According to PBEsol, an atomically thin sheet of HfPtS2Te2 (uniaxial strain ε_yy = +2%, y in-plane and ⊥ shortest lattice vector) has an average DOS within approximately ±0.2 eV of the Fermi level of 0.260 states/eV per atom, a strain energy of 1.511 meV per atom and a uniaxial stress (tension positive) of 0.755 N/m. According to PBEsol, NiRu in Pm-3m, no. 221 (at a pressure of 1.5 GPa) has an average DOS within approximately ±0.2 eV of the Fermi level of 1.119 states/eV per atom, a mean Fermi velocity ⟨v_F⟩ of 4.293 10⁵ m/s, a stiffness matrix element C11 of 255.0 GPa, a stiffness matrix element C12 of 312.6 GPa and a stiffness matrix element C44 of 212.5 GPa. At the LDA level, ordered HfS0.5Se1.5 in P3m1, no. 156 shows a conduction-band effective mass of 0.44 m₀. At the PBE level, NaAsSeTe in P3m1 shows a volume per atom of 34.6 Å³/atom. At the PBEsol level, TiPdSi4 in F222 (at 20 GPa) shows a volume per atom of 12.5 Å³/atom. According to r2SCAN, Sr3HfTiO7 in I4mm, no. 107 (biaxially strained by +2% in the (110) plane, cell otherwise fixed) has a mean nearest-neighbour (NN) spacing of 2.165 angstrom, a shortest center-to-vertex distance in the Hf coordination polyhedron of 2.029 angstrom and a maximum distance from Hf to its first-shell neighbors of 2.126 angstrom. At the PBEsol level, CdPb3Te4 in Pm-3m, no. 221 (biaxially strained by +0.8% in the (001) plane) shows a theoretical bandgap of 0.00 eV. According to LDA, Cd2Bi in P6/mmm, no. 191 has a theoretical bandgap of 0.00 eV. According to PBE+D3(BJ), NbMo2ReS8 in Imm2, no. 44 (biaxially strained by +0.75% in the (010) plane) has a volume per atom of 17.7 Å³/atom. According to SevenNet-l3i5 (machine-learned potential), HfNbTi2O8 in Cm, no. 8 (biaxially strained by -1.6% in the (100) plane) has a volume per atom of 13.2 Å³/atom. At the PBE level, CdS in P6_3mc, no. 186 shows an a-axis length of 4.196 angstrom, a cell length c of 27.39 angstrom, a mass density of 4.596 g cm⁻³, a mean nearest-neighbour (NN) spacing of 2.568 angstrom, a shortest center-to-vertex distance in the Cd coordination polyhedron of 2.567 angstrom and a maximum distance from Cd to its first-shell neighbors of 2.570 angstrom. Experimentally, CdS (hexagonal, P63mc) has a density of 4.82 g/cm³ (298 K). At the r2SCAN level, BaCdMn2O6 in P-6m2, no. 187 shows a maximum atom-resolved spin moment of 2.840 μB.